W3TaSe8 (Imm2) by GFN1-xTB (tight binding) → volume 18.5 Å³/atom
Zr3HfSTe7 (P3m1), biaxially strained by -0.8% in the (0001) plane by r2SCAN+D3(BJ) → volume 29.4 Å³/atom
ZnCdS2 (P3m1), biaxially strained by -2% in the (0001) plane by PET-OMAD-S+D3(BJ) (machine-learned potential) → volume 20.7 Å³/atom
BiIn2Cu3 (Amm2) by PET-OMAD-S (machine-learned potential) → volume 18.9 Å³/atom
BeHg3SeTe3 (Amm2), at 1 GPa by PET-OMat-S (machine-learned potential) → volume 30.7 Å³/atom
RuW2 (P-3m1) by DFT-HSE06 → volume 15.1 Å³/atom
Cr2Y2C3 (C2/m) by DFT-r2SCAN → volume 13.4 Å³/atom
Br3F (Cmc2_1), at 4 gigapascals by HSE06+D3 → volume 23.4 Å³/atom
Al6PtNi3Ru2 (P4/mmm) by PET-OMat-S (machine-learned potential) → volume 13.0 Å³/atom
V2HfTe4 (C2/m) by PET-OMat-S (machine-learned potential) (remark: not the ground state) → volume 26.1 Å³/atom
CaV2O6 (C2/m) by DFT-HSE06 → volume 15.1 Å³/atom
Mo3Co3Pt2 (Pmm2) by MACE-MPA-0 (machine-learned potential) → volume 14.2 Å³/atom
CuAg7 (Cmmm) by DFT-PBEsol → volume 16.0 Å³/atom
HfSi2C3 (P3m1) by rev-vdW-DF2 → volume 11.6 Å³/atom
Li3KH4Se4 (P2) by DFT-PBEsol → volume 20.1 Å³/atom
Al3Cu6Eu2Ba (C2/m), biaxially strained by +3.6% in the (010) plane by DFT-PBEsol → volume 21.2 Å³/atom